Simulation summary

Calculations on InNbO4 in Cmmm (on the lattice of BiNbO4) with PBEsol yield an average electron effective mass of 0.42 m_e.